Calculated properties

compound, symmetry, method, result
cubic YRh₂Sn, Fm3̄m, r2SCAN, magnitude of the Rh spin magnetic moment with spin-orbit coupling 0.36 μ_B; total spin magnetic moment with spin-orbit coupling 0.73 μB per formula unit
MnPtCuGa, F-43m, r2SCAN, magnitude of the Mn spin magnetic moment with spin-orbit coupling 3.85 μ_B; total spin magnetic moment with spin-orbit coupling 3.89 μB per formula unit
orthorhombic Ce₂PaO₆, Immm, r2SCAN, magnitude of the Ce spin magnetic moment with spin-orbit coupling 0.47 μ_B; total spin magnetic moment with spin-orbit coupling 0.96 μB per formula unit
orthorhombic Cm₂(CN₂)NCl, Cmmm, r2SCAN, Cm-site μ_spin magnitude (incl. SO coupling) 6.09 μ_B
monoclinic Rb₃Na₂US₆, C2/m, r2SCAN+rVV10, magnitude of the U spin magnetic moment with spin-orbit coupling 0.16 μ_B; magnitude of the S spin magnetic moment with spin-orbit coupling 0.14 μ_B; total spin magnetic moment with spin-orbit coupling 1.00 μB per formula unit
K3Cu2PuCl9, C2/m, r2SCAN+U+rVV10, magnitude of the Cu spin magnetic moment with spin-orbit coupling 0.17 μ_B; magnitude of the Pu spin magnetic moment with spin-orbit coupling 4.12 μ_B; total spin magnetic moment with spin-orbit coupling 3.87 μB per formula unit
Fr2KRuF6, Fm-3m, r2SCAN, magnitude of the Ru spin magnetic moment with spin-orbit coupling 0.64 μ_B; total spin magnetic moment with spin-orbit coupling 0.99 μB per formula unit
Rb2Np3HfO12, R-3m, r2SCAN+U, magnitude of the Np spin magnetic moment with spin-orbit coupling 0.95 μ_B
NpFe4P12, Im-3, r2SCAN, magnitude of the Np spin magnetic moment with spin-orbit coupling 3.01 μ_B; total spin magnetic moment with spin-orbit coupling 2.88 μB per formula unit
monoclinic Co₇Pt₃, C2/m, r2SCAN, magnitude of the Pt spin magnetic moment with spin-orbit coupling 0.36 μ_B; total spin magnetic moment with spin-orbit coupling 14.97 μB per formula unit
monoclinic Cs₂Sr₂PuO₆, C2/m, r2SCAN+U, magnitude of the Pu spin magnetic moment with spin-orbit coupling 1.99 μ_B; total spin magnetic moment with spin-orbit coupling 1.88 μB per formula unit
triclinic Li₄MnNb₂WO₁₂, P1, r2SCAN+U, magnitude of the Mn spin magnetic moment with spin-orbit coupling 2.60 μ_B
trigonal CsNp(PO₄)₂, P3̄, r2SCAN+U, magnitude of the Np spin magnetic moment with spin-orbit coupling 1.74 μ_B; total spin magnetic moment with spin-orbit coupling 1.90 μB per formula unit
orthorhombic VI₂Br, Amm2, r2SCAN+U+rVV10, magnitude of the V spin magnetic moment with spin-orbit coupling 1.86 μ_B
rhombohedral PuIClF, R3m, r2SCAN+rVV10, magnitude of the Pu spin magnetic moment with spin-orbit coupling 4.30 μ_B; total spin magnetic moment with spin-orbit coupling 4.84 μB per formula unit
TaMnRh2, I4/mmm, r2SCAN, magnitude of the Mn spin magnetic moment with spin-orbit coupling 3.97 μ_B
RbHgMnBr5, C2/c, r2SCAN+U+rVV10, magnitude of the Mn spin magnetic moment with spin-orbit coupling 4.41 μ_B
monoclinic Li₂USeS₂, C2/m, r2SCAN, magnitude of the U spin magnetic moment with spin-orbit coupling 1.79 μ_B; total spin magnetic moment with spin-orbit coupling 1.88 μB per formula unit
monoclinic AgTiWO₆, C2/c, r2SCAN, magnitude of the Ag spin magnetic moment with spin-orbit coupling 0.43 μ_B
BaAcFeO4, I4mm, r2SCAN+U, magnitude of the Fe spin magnetic moment with spin-orbit coupling 3.90 μ_B
cubic Cu₃B₇O₁₃I boracite, -, r2SCAN+U, magnitude of the Cu spin magnetic moment with spin-orbit coupling 0.76 μ_B
monoclinic Cs₂Zn₂CrTe₄, C2/m, r2SCAN+rVV10, magnitude of the Cr spin magnetic moment with spin-orbit coupling 3.78 μ_B
orthorhombic WFeB₃, Cmcm, r2SCAN, magnitude of the Fe spin magnetic moment with spin-orbit coupling 1.67 μ_B
tetragonal Ta₂VFe₅B₂, P4/mbm, r2SCAN, magnitude of the V spin magnetic moment with spin-orbit coupling 0.61 μ_B; total spin magnetic moment with spin-orbit coupling 0.37 μB per formula unit
trigonal RbSrUCl₆, P3̄1c, r2SCAN+U, magnitude of the U spin magnetic moment with spin-orbit coupling 2.62 μ_B; total spin magnetic moment with spin-orbit coupling 2.90 μB per formula unit
trigonal TlNpSnCl₆, P3̄1c, r2SCAN+U, magnitude of the Np spin magnetic moment with spin-orbit coupling 3.58 μ_B; total spin magnetic moment with spin-orbit coupling 3.88 μB per formula unit
tetragonal Cs₄NpF₁₀, I4/m, r2SCAN+U, magnitude of the Np spin magnetic moment with spin-orbit coupling 0.89 μ_B; total spin magnetic moment with spin-orbit coupling 0.90 μB per formula unit
orthorhombic Gd₃AcV₄O₁₆, C222, r2SCAN, magnitude of the Gd spin magnetic moment with spin-orbit coupling 6.85 μ_B; total spin magnetic moment with spin-orbit coupling 6.97 μB per formula unit
monoclinic NaPuO₂, C2/c, r2SCAN+U, magnitude of the Pu spin magnetic moment with spin-orbit coupling 4.24 μ_B; total spin magnetic moment with spin-orbit coupling 4.86 μB per formula unit
triclinic Na₃ThPa₂Te₆, P1̄, r2SCAN+rVV10, magnitude of the Th spin magnetic moment with spin-orbit coupling 0.35 μ_B; magnitude of the Pa spin magnetic moment with spin-orbit coupling 1.36 μ_B; total spin magnetic moment with spin-orbit coupling 4.71 μB per formula unit
cubic MnNi₄Au, F4̄3m, r2SCAN, magnitude of the Mn spin magnetic moment with spin-orbit coupling 4.00 μ_B; magnitude of the Ni spin magnetic moment with spin-orbit coupling 0.58 μ_B; total spin magnetic moment with spin-orbit coupling 6.09 μB per formula unit
rhombohedral Cr₂GeVTe₆, R3, r2SCAN+rVV10, magnitude of the Cr spin magnetic moment with spin-orbit coupling 3.18 μ_B; magnitude of the V spin magnetic moment with spin-orbit coupling 2.05 μ_B; magnitude of the Te spin magnetic moment with spin-orbit coupling 0.18 μ_B; total spin magnetic moment with spin-orbit coupling 7.57 μB per formula unit